First-principles data

1. monoclinic Ti₄B₃C (Cm): BLYP (remark: doubtful: it includes the strain energy of another functional's geometry) ΔH_mix relative to TiB (Cmcm) and TiC (Cmcm) 89.00 meV per atom
2. Ti4BC3 (Cm): DFT-PBEsol (remark: doubtful: the cell and its end members may not have kept one structure) ΔH_mix relative to TiB (Cmcm) and TiC (Cmcm) 283.7 meV per atom
3. orthorhombic Ti₂BC (Amm2): RPA@r²SCAN (remark: doubtful: the cell and its end members may not have kept one structure) ΔH_mix relative to TiB (Cmcm) and TiC (Cmcm) 148.2 meV per atom